Calculated properties

compound	symmetry	system	theory	remark	defect formation energy [eV]
Zn2GeSi2O8	P-1	neutral Si vacancy, 26-atom cell, from the pure elements	WC	doubtful: it includes the strain energy of another functional's geometry	12.04
intermetallic MnAu₁₂Ag₃	P4/mmm	neutral Au vacancy defect (VAu) (site 2 of 5), vs. pure elements, 32 atoms/cell	r2SCAN meta-GGA	-	0.68
Al1 B2 In1 N4	Pm	neutral B vacancy defect (VB) (site 1 of 2), vs. pure elements, 32 atoms/cell	HSE06 hybrid DFT	doubtful: it includes the strain energy of another functional's geometry	7.03
γ-VH₂	Fm3̄m	neutral H vacancy defect (Va_{H}), 24-atom supercell, V-rich conditions	TPSS	doubtful: it includes the strain energy of another functional's geometry	0.07
Ra₂ScWO₆ (radium scandium tungsten oxide)	Fm3̄m	neutral W antisite on the Sc site (WSc), vs. pure elements, 40 atoms/cell	PET-MAD-S 1.6 (machine-learned potential)	-	5.89
Ta₃Nb₂TiC₆ (tantalum niobium titanium carbide)	P1	neutral C vacancy defect (VC) (site 1 of 6), vs. pure elements, 24 atoms/cell	PET-MAD-S 1.6 (machine-learned potential)	-	0.68
F2 O9 Pb2 Ti4	C2/m	neutral Ti vacancy defect (VTi) (next to 1 F and 5 O), vs. pure elements, 34 atoms/cell	MACE-MPA-0 (machine-learned potential)	-	13.20
S6 Se1 Sn4 Te1	Cm	neutral Se antisite on the S site (SeS) (site 1 of 4), vs. pure elements, 24 atoms/cell	DFT (PBEsol)	-	0.11
intermetallic Zr₅Ag	P4/mmm	neutral Zr antisite on the Ag site (ZrAg), 24-atom supercell, Ag-rich conditions	r2SCAN meta-GGA	-	1.23
PtCu3Al	R3m	neutral Pt vacancy, 35-atom cell, from the pure elements	GAM	doubtful: it includes the strain energy of another functional's geometry	1.56
Ca₂Ir₃Si (calcium iridium silicide)	R3̄m	neutral Ca vacancy defect (VCa), vs. pure elements, 24 atoms/cell	vdW-DF	doubtful: it includes the strain energy of another functional's geometry	2.79
ZrIn6	Fm-3m	neutral H interstitial, 28-atom cell, In-rich	r²SCAN+rVV10	-	0.61